Computed values

We ran harmonic transition-state theory on RPBE//rev-vdW-DF2 on HI* → H* + I* on Si-terminated tetragonal WSi2(112) with 14.5 preadsorbed O atoms per nm² (lateral cell area: 1.24 nm²) (remark: the layer has a lower arrangement that the search missed; the barrier may be too high, as the path starts above the reactants' lowest state; the surface itself rearranges; the layer rearranges into a higher form than its reference, and a lower one may exist; may include a further rebuilding of the surface) and found that its log10 of the reactive sticking coefficient at 300 °C, neglecting site blocking by the layer is -22.7.

We ran PBEsol ΔSCF on r2SCAN+rVV10 geometries on an O atom (in C3H6O; bonded to C, and to Si of the surface) of reacted acetone (turned into C4H9O (with CH3 from the slab, on Si)) on amorphous SiO2 with 2.1 OSiMe3 and 2.1 OH per nm² (coverage 0.69 per nm²) (remark: not checked against measurements; one small patch, and a learned potential made the glass; the surface is metastable, as it has a lower form; other products may be lower) and found that its core-level O 1s binding-energy shift (relative to O bonded to C in gaseous acetone) is -1.36 eV.

When Be_Ga-Si_In in CuAu-I ordered GaInAs2 (No. 115) ((001)-layered In/Ga ordering (the real material is mostly random), 0 charge state, C1 defect symmetry) is calculated with RPBE at r2SCAN's lattice, the average Be–As bond length (3 bonds of the defect Be, 64-site supercell, single k-point) is 2.294 Å and the average Si–As bond length (4 bonds of the defect Si, 64-site supercell, single k-point) is 2.423 Å.

When inward diffusion of N at the Ti(0001) surface (1.9 N atoms/nm², from its most stable site up to 2.15 Å deep to that 2.15 to 4.3 Å deep) is calculated with r2SCAN+rVV10 + harmonic transition-state theory on rescaled rev-vdW-DF2 geometries and vibrations (remark: the same calculation in rev-vdW-DF2 missed its lab check; magnetic, but relaxed without spin), the base-10 logarithm of the rate constant in s⁻¹ at 200 °C is -6.0, the base-10 logarithm of the rate constant in s⁻¹ at 300 °C is -2.6 and the base-10 logarithm of the rate constant in s⁻¹ at 400 °C is -0.2.

When Ni solute in Nb4N3 (No. 139) (element-rich limits at μi = μi(pure element) or where a vacancy formation energy reaches zero, other compounds neglected) is calculated with optB86b-vdW on r2SCAN geometries (remark: not checked against measurements; this route is in doubt), the Nb-rich equilibrium activation enthalpy of interstitial diffusion, with its most stable site as the zero of energy is 3.63 eV and the N-rich equilibrium activation enthalpy of interstitial diffusion, with its most stable site as the zero of energy is 4.94 eV.

When Al3Ti (No. 139) (D0₂₂, uniaxial tension along [001], other stresses relaxed) is calculated with r2SCAN (remark: past the first instability in r2SCAN), the length of the most stretched Ti–Al bond at 22.5% tensile strain is 3.228 Å, the length of the most stretched Ti–Al bond at 25% tensile strain is 3.271 Å, the length of the most stretched Ti–Al bond at 27.5% tensile strain is 3.314 Å, the length of the most stretched Ti–Al bond at 30% tensile strain is 3.358 Å and the length of the most stretched Ti–Al bond at 32.5% tensile strain is 3.402 Å.

When the etch step F(g) → F (on its neighbour Si), with the surface's Si-Si parted (the first reaction of F• near the Ge-Si back bond of (*Ge)(*Si)(*SiF)GeF) on Si0.5Ge0.5(100)-(2×1) with its dimer atoms each bearing one F (near the site: one Si atom starts bonded to Si at 2.34, Si at 2.37, Si at 2.37, Ge at 2.40 Å, 1.22 nm² cell) is calculated with r2SCAN+rVV10 (remark: this method missed its lab check on barriers; a barrierless path may exist; a lower path may exist; another bond may react more easily; one random arrangement of the alloy; semilocal DFT tends to lower or remove radicals' barriers; the etchant has already bound at the start; the saddle covers only part of the step; the saddle may be that of another motion), the reverse reaction barrier is 0.71 eV.

When the ligand transfer F* + Hacac → acac* + HF, which hands acac to a top Li atom (originally bonded to 5 F) on LiF(100) (1.18 nm² cell) is calculated with r2SCAN+rVV10, the zero-point correction to the adsorption energy before reaction is 0.01 eV.